First-principles data

## TlSnBr2F (P21/m)
r2SCAN + spin-orbit coupling results
valence-band spin-splitting energy: 0.00 meV
valence-band spin-splitting coefficient α: 0.00 eV Å
CB spin splitting: 0.00 meV
spin-splitting coefficient α for conduction electrons: 0.00 eV Å

## ZrTi6Ge4 (R-3m)
r²SCAN results
local magnetic moment on Zr: -0.07 μ_B
local magnetic moment on Ti: 0.47 μ_B

## Cu3HfSe4 (P-43m)
r²SCAN results
formation energy: -0.63 eV/atom

## Ca2Ag3Sn2 (C2/m)
r²SCAN results
Fermi-level density of states: 0.25 per eV per atom

## VSbSe3 (Pnma)
r2SCAN+rVV10 results
c-axis hole effective mass: 0.80 m_0
effective hole mass parallel to b: 0.86 m_0
effective mass of holes in the a direction: 2.1 m_0

## C14H15NO4 (P-1)
r2SCAN+rVV10 results
per-atom electron population of the occupied C(2p) states: 2.7
occupied C 2p band center relative to the valence band maximum: -5.19 eV
per-atom electron population of the occupied H(1s) states: 0.7
occupied H 1s band center relative to the valence band maximum: -5.45 eV
per-atom electron population of the occupied O(2p) states: 4.6
occupied O 2p band center relative to the valence band maximum: -4.58 eV

## La2Ir4Ga3Al (P-4m2)
r²SCAN results
shear modulus μ: 43.2 GPa
Young's modulus (Y): 118 GPa
Poisson ratio: 0.36
crystallographic density D_x: 11.3 g/cm3
bulk modulus: 143 GPa
elastic anisotropy (universal index): 0.10

## MnNiZn2 (Fm-3m)
r²SCAN results
ε_2^inter(0.5 eV): 9.5
ε_2^inter(0.75 eV): 7.2
ε_2^inter(1 eV): 8.5
ε_2^inter(1.25 eV): 9.1
ε_2^inter(1.5 eV): 10
ε_2^inter(2 eV): 11

## HgAl2Br8 (C2/m)
r2SCAN+rVV10 results
theoretical smallest direct band-gap energy E_g,dir: 2.43 eV
theoretical E_g^SOC: 2.40 eV

## Ca2Cu3AgSb4 (P-4m2)
r²SCAN results
first-neighbor distance r(Cu–Sb): 2.51 Å
first-neighbor distance r(Ag–Sb): 2.75 Å
first-neighbor distance r(Ca–Sb): 3.34 Å

## PdPtZn2 (P4/mmm)
r²SCAN results
remark: metallic, and in good metals electrons carry most of the heat
B/G ratio: 2.63
longitudinal speed of sound: 4.59 km s⁻¹
v_t: 2.31 km s⁻¹
mean sound velocity v_m: 2.59 km s⁻¹
Debye temperature: 320 K
glass limit of κ_lat: 0.88 W/m·K

## PtAu3Ga2 (Cmc21)
r²SCAN results
real part of the dielectric function at 633 nm: -7.9
imaginary dielectric function ε_2(633 nm): 23

## C5H9NOS (P21/c)
r2SCAN+rVV10 results
mean C Bader volume: 8.3 Å³
mean H Bader volume: 6.5 Å³
mean O Bader volume: 15.1 Å³
mean N Bader volume: 13.6 Å³
mean S Bader volume: 33.0 Å³

## Mn4CuAl5 (P4/mmm)
r²SCAN results
remark: metallic, and in good metals electrons carry most of the heat
B/G ratio: 1.30
longitudinal speed of sound: 6.43 km s⁻¹
v_t: 3.97 km s⁻¹
mean sound velocity v_m: 4.38 km s⁻¹
Debye temperature: 545 K
glass limit of κ_lat: 1.4 W/m·K

## Sr2NiH6 (Cmce)
r²SCAN results
mean Sr Bader volume: 17.8 Å³
mean Ni Bader volume: 13.6 Å³
mean H Bader volume: 8.6 Å³

## C22H32CoN2O10 (P1)
r2SCAN+rVV10 results
fully spin-polarised energy range at the top of the valence band: 0.04 eV
opposite-spin conduction band edge above the CBM: 1.58 eV

## Ca4O3(OH)2 (P-3m1)
r2SCAN+rVV10 shifted to the HSE06 gap results
refractive index perpendicular to the c axis at 589 nm: 1.77
RI at 589 nm (along c): 1.76

## La2Pd5Ga4 (Fmmm)
r²SCAN results
mean La Bader volume: 22.9 Å³
mean Pd Bader volume: 20.8 Å³
mean Ga Bader volume: 15.9 Å³

## TlFeCr2O8 (C2/m)
r2SCAN+U results
absolute local spin moment on Fe including SOC: 3.98 μ_B

## Ca4Al6PoO12 (I-43m)
r²SCAN results
energy above the convex hull: 0.0 meV per atom
E_coh: 6.06 eV/atom
crystallographic density D_x: 3.10 g/cm3
formation energy E_f calculated with spin–orbit coupling (SOC): -3.178 eV/atom

## La6As2TeS3 (C2/m)
r2SCAN+rVV10 results
occupied S 3p band center relative to the Fermi level: -4.58 eV

## L21 Co2MnGa
r²SCAN results
fractional change in magnetic moment per fractional change in volume: 1.11
bulk modulus: 188 GPa

## CaPd3Au (Imma)
r²SCAN results
real part of the dielectric function at 633 nm: -2.9
imaginary dielectric function ε_2(633 nm): 19

## Na2UV2O6 (C2/m)
r2SCAN+U shifted to the HSE06 gap results
long-wavelength index of refraction: 2.64
optical permittivity ε_opt: 6.97
refractive index n (λ = 589 nm): 1.73
birefringence Δn at long wavelengths: 1.703
refractive-index anisotropy at 589 nm: 1.449
threshold energy for direct absorption of 1 per micrometer: 1.03 eV

## Ba4InNb3O12 (Im-3m)
HSE06 results
theoretical bandgap: 0.00 eV

## CsAlVF6 (Imma)
r2SCAN+U results
abs(C_Q) for Al: 4.84 MHz
highest Al NQR frequency: 1.45 MHz
V_zz(V): -2.39 ×10²¹ V/m²
EFG asymmetry (V): 0.27
abs(C_Q) for V: 3.00 MHz
highest V NQR frequency: 0.638 MHz

## Hf6NiIr5 (Immm)
r²SCAN results
resistivity–mean free path product along the worst axis: 21.6 ×10⁻¹⁶ Ω m²

## FeCr(PO4)2 (R3)
r2SCAN+U shifted to the HSE06 gap results
long-wavelength index of refraction: 1.82
optical permittivity ε_opt: 3.30
refractive index n (λ = 589 nm): 1.86
birefringence Δn at long wavelengths: 0.037
refractive-index anisotropy at 589 nm: 0.038
V-number: 25

## CrNiB3 (Cmcm)
r²SCAN results
Fermi-level density of states: 0.28 per eV per atom

## Ti10C9 (C2/c)
r²SCAN results
C46: -6.6 GPa

## CrAsO4 (Imma)
HSE06 results
theoretical smallest direct band-gap energy E_g,dir: 4.49 eV

## Ti8CoAl2 (Immm)
r²SCAN results
Fermi-level density of states: 0.72 per eV per atom